Computed values

When Ni3 Pt1 Sr2 [R-3m, rhombohedral] is calculated with DFT-r2SCAN, the density is 8.664 g/cc, the average nearest-neighbor distance is 2.791 angstrom, the a-axis lattice constant is 5.271 angstrom, the unit-cell parameter c is 13.06 angstrom and the average nearest-neighbor distance at the 16-coordinate Sr site is 3.137 angstrom.
When Al5 As4 B2 Bi3 [R3m, rhombohedral] is calculated with DFT-r2SCAN, the density is 5.399 g/cc, the average nearest-neighbor distance is 2.431 angstrom, the a-axis lattice constant is 4.047 angstrom, the unit-cell parameter c is 70.47 angstrom and the average nearest-neighbor distance at the 4-coordinate Bi site is 2.557 angstrom.